First-principles data

1. Ta(CH2)(CH3)2Cl2 + H2O abstraction channel of the gas-phase Ta(CH3)3Cl2 + OH reaction: ωB97X-D3(BJ) S(products) − S(reactants) at 298 K and 1 bar 21.9 J/(mol K), change in zero-point energy on reaction -1.0 kJ/mol
2. Mn on the Co site at the CSL interface between Si-terminated CoSi2(111) and Ru(0001), A = 0.86 nm² per solute, coincidence lattice of 7:13 surface meshes, azimuthal rotation 5.2°, Ru strained by 2% and 2%: PBEsol (remark: not checked against measurements; an idealized interface, with no sites tried inside the Ru) E_seg,min (from a substitutional site in bulk CoSi2, negative if bound) -0.85 eV
3. 4H-SiC (P63mc), interstitial Rh, 4H polytype, charge 0, spin 1/2, about C1 symmetry, nucleus: Si with 4 C at 1.78 to 1.89 Å, 5.3 Å from the atom with the most spin: DD-PBE0 on HSE06 geometries N↑ − N↓ in the atom's Voronoi cell 0.011 electrons
4. gas-phase oxidative addition Rh(MeCp) + CH3OH → RhH(CH3O)(MeCp): ωB97X-D3(BJ) Rh partial charge in the first reactant (Hirshfeld scheme) 0.23 e, separation between the O and H atoms of the second reactant's reacting bond 0.96 Å, Mayer bond order in reactant 2 of the O–H bond involved in the reaction 0.98, Hirshfeld (stockholder) charge of oxygen in the second reactant -0.26 e
5. gaseous WCl5(NEt2), name: pentachloro(diethylamido)tungsten: G0W0@ωB97X-D3(BJ)//ωB97X-D3(BJ) (remark: not checked against measurements) ionisation energy of occupied level 19, counted from the highest, degenerate levels grouped 17.7 eV, ionisation energy of occupied level 20, counted from the highest, degenerate levels grouped 19.8 eV, ionisation energy of occupied level 21, counted from the highest, degenerate levels grouped 21.8 eV, ionisation energy of occupied level 22, counted from the highest, degenerate levels grouped 23.8 eV, ionisation energy of occupied level 23, counted from the highest, degenerate levels grouped 24.2 eV, ionisation energy of occupied level 24, counted from the highest, degenerate levels grouped 24.7 eV
6. hexagonal osmium (Os) (P63/mmc), Li diffusing by the vacancy mechanism, substitutional on the Os site, paired with V_Os: optB86b-vdW on r2SCAN geometries (remark: the same calculation in r2SCAN missed its lab check on differences between solutes) Q with thermal equilibrium vacancies 5.76 eV, Q at fixed vacancy concentration 2.46 eV
7. gaseous CH2CN, name: cyanomethyl radical: binary-encounter-Bethe (BEB) theory on G0W0 levels//ωB97X-D3(BJ) (remark: not checked against measurements) total ionization cross section at an incident electron energy of 100 eV 5.78 Å², total ionization cross section at an incident electron energy of 200 eV 4.70 Å², total ionization cross section at an incident electron energy of 500 eV 2.80 Å², total ionization cross section at an incident electron energy of 1000 eV 1.71 Å²
8. InMe3 adsorbed on fluorinated wurtzite ZnO(0001), with 5.6 bridging F per nm², molecular adsorption, coverage 0.92 nm⁻²: RPBE-D3//r2SCAN+rVV10 (remark: not checked against measurements; the slab has an unscreened polarization field; at best metastable, as a reacted form is lower in r2SCAN+rVV10; a bond of the surface opens) E_ads (negative for stable adsorption) -1.34 eV
9. adsorbate-free Al(111) surface, ordered monolayer of the phosphonic acid C18H39O3P (R-PO(OH)2 → RPO3* + H2, R = octadecyl), 4.84 molecules per square nanometre, with 1 in the computational cell: BEEF-vdW on rev-vdW-DF2 geometries (remark: not checked against measurements) work function Φ of the uncoated substrate 4.32 eV
10. α-cristobalite SiO2(101) slab with 4.9 single Si–OH groups per square nanometer of surface, reaction B-O-H* + Ti(OMe)4 → B-O-Ti(OMe)3* + MeOH (next cycle's ligand exchange; following O-H* + BCl3 → O-BCl2* + HCl and then O-BCl2* + H2O → O-BCl(OH)* + HCl and then O-BCl(OH)* + H2O → O-B(OH)2* + HCl; the grafted B is bonded to one O of the surface), lateral cell size 1.63 nm²: HSE06-D3(BJ)//r2SCAN+rVV10 calculated E_LUMO − E_HOMO of the thin slab before the step (surface states counted) 7.70 eV, E_HOMO (slab, vs. vacuum, before reaction) -8.98 eV, energy of the slab's lowest unoccupied state relative to the vacuum level before reaction -1.28 eV, calculated band gap of the thin slab at the transition state (surface states included) 5.52 eV, calculated final-state band gap Eg of the thin slab (with surface states, without any gas-phase product) 5.70 eV, slab HOMO energy vs. vacuum after reaction (any gas-phase product removed) -7.71 eV
11. bixbyite indium sesquioxide (Ia-3), Se_O, net spin moment: 1 μB for charge +1, 0 μB for charge 0: HSE06 (remark: one charge is never the lowest (negative U); the host also self-traps holes; such energies were too low in their lab check) vertical emission energy for radiative hole capture at charge state 0 0.48 eV
12. the reaction Al(C2H5)(acac)* → Al(C2H5)* + acac* on Al/Cu-terminated θ-CuAl2(101), acac: acetylacetonate: rev-vdW-DF2 (remark: this method missed its lab check) forward activation barrier from the adsorbed reactant 1.33 eV
13. Ge(110) surface with each topmost Ge atom bonded to one H atom, etch step (*Ge)(*GeH)Ge(OH)2 + H2O(g) → (*GeH)Ge(OH)3 + *GeH (H2O breaking the Ge-Ge back bond; once the site has reacted with 1 H2O), 1.36 nm² slab model: transition-state theory on HSE06-D3(BJ)//r2SCAN+rVV10 with a ωB97M-V cluster correction (remark: r2SCAN+rVV10 missed its lab check on barriers) log₁₀[r(1 Torr, 25 °C)/s⁻¹] for reaction from the gas phase (r per free site) -11.9, log₁₀[r(1 Torr, 250 °C)/s⁻¹] for reaction from the gas phase (r per free site) -5.5, log₁₀[r(1 Torr, 600 °C)/s⁻¹] for reaction from the gas phase (r per free site) -2.0, log10 of the forward rate constant (s⁻¹) at 25 °C, starting from the adsorbed reactant -8.1, log10 of the forward rate constant (s⁻¹) at 250 °C, starting from the adsorbed reactant 0.9, log10 of the forward rate constant (s⁻¹) at 600 °C, starting from the adsorbed reactant 5.7
14. amorphous In-Ga-O with In:Ga = 1:2, O atom (neighbours Ga at 1.78 Å (which has 4 O), In at 2.14 Å (4 O), In at 2.16 Å (6 O); 2.72 Å from the defect) at an O vacancy holding one H (charge -1; as H on metal; the missing O was bonded to 3 Ga; nearest metals Ga at 1.6 Å, In at 2.2 Å, Ga at 2.3 Å, Ga at 2.9 Å and Ga at 3.4 Å): LAK on r2SCAN geometries (remark: such values missed their lab check; a learned potential made the glass; metals trap two of the electrons, and in HSE06 such forms are almost never as stable as charge +1) ¹⁷O quadrupole coupling constant (C_Q) 4.02 MHz, EFG tensor asymmetry 0.87
15. entrance-channel complex of the gas-phase RhF6 + SiCl4 → RhClF5 + SiCl3F exchange reaction, spin quartet: PBE0-D3(BJ)//ωB97X-D3(BJ) (remark: not checked against measurements) enthalpy change from the free reactants at 298 K -31.2 kJ/mol
16. gaseous IrHCl2, name: dichlorohydridoiridium: G0W0@ωB97X-D3(BJ)//ωB97X-D3(BJ) (remark: not checked against measurements) ionisation energy of occupied level 13, counted from the highest, degenerate levels grouped 14.5 eV, ionisation energy of occupied level 14, counted from the highest, degenerate levels grouped 15.2 eV, ionisation energy of occupied level 15, counted from the highest, degenerate levels grouped 15.7 eV, ionisation energy of occupied level 16, counted from the highest, degenerate levels grouped 24.9 eV, ionisation energy of occupied level 17, counted from the highest, degenerate levels grouped 25.6 eV
17. lone W adatom on the Ge-alloyed Ta(110) surface, with Ge in 25% of top-layer sites: r2SCAN+rVV10 (remark: the adatom is metastable, as it's lower once it enters or rearranges the surface; the clean slab's structure differs between functionals; the added element's arrangement is assumed) nearest-neighbor Ge distance at the lowest-energy site 2.48 Å, height above the topmost atom of the clean surface at the most stable adsorption site 1.34 Å, Bader charge at the preferred adsorption site -0.53 e, absolute Hirshfeld spin moment of the adatom at its most stable site 0.00 Bohr magnetons
18. the reaction Al(N(CH3)2)(dmap)* → Al(N(CH3)2)* + dmap* on Al/Cu-terminated η2-CuAl(001) (axes b < c < a), dmap: 1-dimethylamino-2-propoxide: RPBE//rev-vdW-DF2 forward activation barrier from the adsorbed reactant 1.56 eV
19. V_As+H defect near the interface of a pseudomorphic In0.5Ga0.5As film on InP(001), 0.8 Å deep in In0.5Ga0.5As, measured from interface 1: HISS (remark: one site in one model; a metastable level in HSE06; its depth differs with its charge; the same calculation in HSE06 missed its lab check) ε(+2/+1) − E_VBM, In0.5Ga0.5As 0.64 eV
20. the reaction SiBr2CH3* → SiBrCH3* + Br* on Si-terminated hexagonal MoSi2(10-11): rev-vdW-DF2 (remark: this method missed its lab check; no saddle, as the path falls straight to the products) energy of the highest point on the proposed path relative to the adsorbed reactant 0.02 eV
21. amorphous oxide with a metal composition of In:Ga:Zn = 1:4:1, O atom (bonded to 1 In and 2 Ga; 2.87 Å from the defect) at interstitial H (charge +1; as a hydroxyl; nearest metals Ga at 2.4 Å, In at 2.8 Å, Ga at 2.8 Å, Ga at 3.0 Å and In at 3.1 Å): HSE06 on r2SCAN geometries (remark: such values missed their lab check; a learned potential made the glass) ¹⁷O quadrupole coupling constant (C_Q) 5.69 MHz
22. 2nd TS of Si-O scission in SiO2 wet etching (etchant H3PO4, water solvent, cluster model Si(OH)2F-OSi(OH)3), 4 further explicit waters, etchant at 1 mol/L, associative path; at this point: H transfer: B3LYP-D4/C-PCM length of the Si–O bond to the leaving group 1.870 Å, magnitude of the unstable-mode frequency 464 1/cm
23. c-boron nitride, Si_i, net charge +2 per defect, number density 1 x 10^20/cm^3, scattering by free charge carriers excluded: HSE06 (partly with r2SCAN force constants) + T-matrix and Boltzmann transport (remark: the same calculation in r2SCAN missed its lab check on dopants that give free carriers; the defect's scattering is probably a little low; from a small supercell, whose images affect the defect strongly) mean phonon-defect scattering rate τ⁻¹ at a frequency of 3 THz 8.4 ns⁻¹, mean phonon-defect scattering rate τ⁻¹ at a frequency of 4 THz 87 ns⁻¹, mean phonon-defect scattering rate τ⁻¹ at a frequency of 6 THz 310 ns⁻¹, mean phonon-defect scattering rate τ⁻¹ at a frequency of 8 THz 210 ns⁻¹, mean phonon-defect scattering rate τ⁻¹ at a frequency of 12 THz 280 ns⁻¹, mean phonon-defect scattering rate τ⁻¹ at a frequency of 16 THz 240 ns⁻¹
24. adsorbate-free Ti(0001) surface, ordered monolayer of the amine C10H6F17N (R-NH2 → RNH2*, R = 1H,1H,2H,2H-perfluorodecyl), 2.25 molecules per square nanometre, with 1 in the computational cell: rev-vdW-DF2 (remark: this kind of calculation missed its lab check; r2SCAN+rVV10's magnetism here may be an artefact; such tilts were far too large; without spin, though the layer may be magnetic) tail-group tilt (from surface normal) 56 deg
25. amorphous oxide with a metal composition of In:Ga:Zn = 1:1:2, O atom (bonded to 1 In and 3 Zn; 2.78 Å from the defect) at an O vacancy (charge 0; the missing O was bonded to 1 Ga and 2 Zn; nearest metals Zn at 1.6 Å, Ga at 1.6 Å, Zn at 2.1 Å, Zn at 3.3 Å and Ga at 3.3 Å): HSE06 on r2SCAN geometries (remark: such values missed their lab check; a learned potential made the glass; includes a lasting rearrangement of the glass) ¹⁷O quadrupole coupling constant (C_Q) -3.64 MHz
26. W substituting for Si at the (011) twin boundary in MnP-type NiSi, 1.51 solute atoms per nm²: PBEsol (remark: not checked against measurements) E_seg at the most stable site vs. the same site type in bulk NiSi (negative if bound) -0.02 eV
27. aqueous conversion of [WO(C2O4)(OH)(H2O)2] (distorted octahedral, doublet, ligand bound by 2 carboxyl O) to [WO(C2O4)(OH)(H2O)] (trigonal bipyramidal, doublet, ligand bound by 2 carboxyl O), balanced by liquid water; ligand, in any protonation state: oxalate: LC-ωPBE-D3(BJ)/SMD//B3LYP-D4 with no outer waters (remark: not checked against measurements) standard free energy change ΔG° at 25 °C 13.6 kJ/mol
28. P42/nmc tetragonal Hf0.5Zr0.5O2 containing 9.38% scandium and 9.38% vanadium on the metal sites, no applied stress, one SQS realization with cell contents Hf13Zr13Sc3V3O64: PBEsol (remark: not checked against measurements; the tetragonal cell is distorted, and is tetragonal only on average) ε∞ (mean) 5.56
29. isolated In adatom on F-covered Si(111) (F bound 1:1 to the top-layer Si atoms): transition-state theory on rev-vdW-DF2 with r2SCAN+rVV10's prefactor (remark: the same calculation in r2SCAN+rVV10 missed its lab check on barriers; an idealized termination) per-path rate constant for hopping in the lowest-barrier direction at 25 °C 2.8e+10 s⁻¹
30. amorphous In-Ga-O with In:Ga = 2:1, Ga atom (bonded to 4 O; 3.46 Å from the defect) at an O vacancy (charge +2; the missing O was bonded to 1 In and 2 Ga; nearest metals Ga at 2.6 Å, In at 2.7 Å, In at 2.9 Å, Ga at 2.9 Å and Ga at 3.5 Å): r2SCAN (remark: not checked against measurements; a learned potential made the glass; includes a lasting rearrangement of the glass; without the cell's charged background, about 0.2 eV higher per unit of positive charge; with the core hole its sign may differ) initial-state Ga 1s core-level binding energy shift relative to the Ga average in the defect-free film 0.24 eV, initial-state chemical shift of the Ga 1s XPS binding energy from the same atom's defect-free value -0.14 eV
31. β-silicon nitride, Cd_Si, charge 0, spin 1, about Cs symmetry, nucleus: N with 3 Si at 1.74 to 1.77 Å, 2.86 Å from the atom with the most spin, mean of 2 alike: PBEsol on HSE06 geometries isotropic ¹⁴N hfcc 1.50 MHz, dipolar hyperfine coupling T of ¹⁴N (A∥ = A_iso + 2T) 2.18 MHz, e²Qq/h (¹⁴N) -1.45 MHz, N↑ − N↓ in the atom's Voronoi cell 0.082 electrons
32. wurtzite aluminum nitride (P63mc), Si_Al–Ge_Al center, charge +1, spin 1/2, about Cs symmetry, nucleus: Al with 4 N at 1.88 to 1.90 Å, 3.16 Å from the atom with the most spin, mean of 2 alike: HSE06 (remark: this charge is never the stable one) N↑ − N↓ in the atom's Voronoi cell 0.008 electrons, local s-channel spin population (PAW-sphere projection) 0.001 electrons, Np↑ − Np↓ in the atom's PAW sphere 0.001 electrons, d contribution to the site's PAW-sphere spin magnetisation 0.001 electrons